(0001) surface of β-Si3N4 bearing 6.0 NH2 and 6.0 NH per square nanometer, band of the rock of CH3 bonded to N (the higher in wavenumber of 2 such; 3 modes per cell) at the reacting site after the step N-H* + Hf(NMe2)4 → N-Hf(NMe2)3* + HNMe2, cell area 1.5 nm² / r²SCAN+rVV10 (remark: the product may have lower forms) / share of the named motion in the band: 70 %
α-cristobalite SiO2(101) with 4.9 single silanols per nm², band of the bend of OH bonded to Si (mixed with the Si-O stretch of OH bonded to Si; motion of the slab's own bonds; one mode per cell) at the reacting site before the step O-H* + InMe3 → O-InMe2* + CH4, 1.6 nm² cell / r²SCAN+rVV10 / share of the named motion in the band: 61 %
hydroxylated m-ZrO2(-111) with 4.5 bridging OH/nm², band of the bend of OH bonded to Hf and two Zr (the higher in wavenumber of 2 such; one mode per cell) at the reacting site after the step O-HfCl3* + H2O → O-HfCl2(OH)* + HCl (earlier: HfCl4 binds at O-H and loses Cl as HCl), cell area 1.3 nm² / r²SCAN+rVV10 (remark: the product may have lower forms) / share of the named motion in the band: 74 %
(2×1)-reconstructed Si(100) surface with each dimer capped by one OH and one H and all OH on the same side of the row, band of the Si-O stretch of O bonded to Hf and Si (mixed with the Hf-O stretch of O bonded to Hf and Si; one mode per cell) at the reacting site after the step O-H* + Hf(NEtMe)4 → O-Hf(NEtMe)3* + HNEtMe, cell area 1.2 nm² / r²SCAN+rVV10 (remark: the product may have lower forms) / share of the named motion in the band: 62 %
amorphous InGaZnO4 surface carrying 6.9 × 10¹⁴ OH/cm², band of the skeletal bend at Si bonded to four O (mixed with the skeletal bend at O bonded to C and Si; rock of CH3 bonded to C; the higher in wavenumber of 2 such; one mode per cell) at the reacting site after the step O-H* + Si(OEt)4 → O-Si(OEt)3* + EtOH, cell area 1.2 nm² / r²SCAN+rVV10 (remark: one small patch, and a learned potential made the glass; the product may have lower forms) / share of the named motion in the band: 49 %
aminated monoclinic HfO2(001), with 3.8 bridging NH2 and 3.8 bridging OH per nm², band of the Hf-O stretch of O bonded to Hf and Mo (mixed with the skeletal bend at Mo bonded to Cl, N and four O; the lower in wavenumber of 2 such; one mode per cell) at the reacting site after the step N-H* + MoO2Cl2 → N-MoO2Cl* + HCl, 1.1 nm² cell / r²SCAN+rVV10 (remark: the product may have lower forms; less sure, as it couples to atoms that were held) / share of the named motion in the band: 39 %
adsorbate-free Ir(111), band of the rock of CH3 bonded to C (mixed with the twist of CH2 bonded to C and Ir; the lower in wavenumber of 2 such; 2 modes per cell) at the reacting site before the step Et* + H* → C2H6 (earlier: C2H6 dissociates at a bond to H), cell area 1.0 nm² / r²SCAN+rVV10 / share of the named motion in the band: 60 %